Computed values

r²SCAN + T-matrix and Boltzmann transport predicts that Fe on Si's site in 3C-SiC (F-43m) (charge +1, 1 unpaired electron, no free-carrier scattering, 1e20 defects/cm³) (remark: this method missed its lab check on dopants that give free carriers; the defect's scattering is probably a little low; leaves out scattering by the defect's spin or reorientation; may not be converged in the phonon mesh) has a phonon thermal conductivity k_ph at room temperature for a Casimir length of 20 nm of 29.9 W/mK, a phonon thermal conductivity k_ph at room temperature for a Casimir length of 100 nm of 66.3 W/mK and a phonon thermal conductivity k_ph at room temperature for a Casimir length of 1000 nm of 124 W/mK.